Calculated properties

HSE06 gives CdCo16Ge7O32 (Cm, #8) a magnetic moment of 0.0 μB/atom. B3LYP gives Cu8Sn3MoS12 (P1, #1) a formation energy of -0.5 eV/atom. r2SCAN gives the point defect He_{i} in titanium arsenide (P63/mmc, #194) a change of the cell's net moment with one He atom added of 0.00 μB. r2SCAN predicts that MnFe8 (Fmmm) has a magnetic moment of 0.0 μB/atom.